| Crystal | Space group | Case | Theory | Remark | Vacuum work function [eV] |
|---|---|---|---|---|---|
| monoclinic Sc$_2$CoSiGe | C2/m | (010) slab, 5.9 Å film | LDA | - | 4.10 |
| AgP$_2$F$_{12}$ | - | 2D form | r2SCAN+SOC | - | 9.83 |
| ScSbSe$_3$ | - | Ge$_{\mathrm{Sb}}$ in a sheet, 1 in 4 | LDA | doubtful | 5.95 |
| rhombohedral Mg-Pd-Au compound Mg$_4$PdAu$_2$ | R$\bar{3}$m | (0001) slab, 7.3 Å film | HSE06 | doubtful | 3.44 |
| tetragonal Ti-Mn-Ga compound TiMn$_2$Ga$_5$ | I4/mmm | (100) slab, 3.8 Å film | r²SCAN | doubtful | 4.38 |
| Bi2SbTe | R-3m | (10-10) surface, 8.0 Å film | r²SCAN | - | 4.38 |
| Co4Pt3Ni | Immm | (010) surface, 9.3 Å film | r²SCAN | - | 4.90 |
| tetragonal Ir-Co-Ni compound Ir$_2$CoNi | I$\bar{4}$m2 | (100) slab, 5.4 Å film | r²SCAN | doubtful | 5.16 |
| tetragonal Nb-V-Au compound Nb$_2$VAu$_2$ | I4/mmm | (001) slab, 7.6 Å film | mBEEF | - | 4.94 |
| Co4AgAl5 | P4/mmm | (110) surface, 4.0 Å film | r²SCAN | - | 4.76 |
| SrBiAs | Cmcm | (001) surface, 8.7 Å film | r²SCAN | doubtful: the cells may differ in a second way, such as a distortion that only some of them made, so their differences needn't come from the stated change | 3.54 |
| Sc4SiPS2 | I-4m2 | (100) surface, 7.9 Å film | r²SCAN | - | 3.55 |
| tetragonal LaRhPF | P4/nmm | (100) slab, 7.8 Å film | rMS-RPBEl | - | 3.33 |
| hexagonal Mg-Cu compound Mg$_5$Cu | P$\bar{6}$2m | (10$\bar{1}$0) slab, 4.6 Å film | HSE06 | doubtful | 3.48 |
| orthorhombic Ba-Ag compound Ba$_2$Ag | Pnma | (010) slab, 9.5 Å film | r²SCAN | - | 2.42 |
| HfZr4N | P-1 | (110) surface, 11.1 Å film | rev-vdW-DF2 | - | 3.68 |